Simulation summary

Q: What does GGA-PBEsol give for Mn3CoGa4 in P4/mmm, no. 123 (+2% biaxial strain parallel to (110), zero out-of-plane strain)?
A: The density of states within about 0.2 eV of the Fermi level is 0.457 states/eV per atom, the spin polarisation near the Fermi level is -21.08 %, the largest spin moment on one atom is 2.453 μB and the mean in-plane stress, positive in tension is 6.316 GPa.

Task: estimate the OFR2 result for BaNbAs2 in R-3m, no. 166.
Answer: density of states within about 0.2 eV of the Fermi level 0.696 states/eV per atom and mean Fermi velocity 3.186 10⁵ m/s

Q: What does DFT-LDA give for BaYPdNiO5 in P4mm, no. 99 (at 7.5 GPa)?
A: The density of states within about 0.2 eV of the Fermi level is 0.264 states/eV per atom.

Task: estimate the r²SCAN result for AuAgZn2In2 in P3m1 (on the lattice of AuAgCu2In2).
Answer: density of states within about 0.2 eV of the Fermi level 0.309 states/eV per atom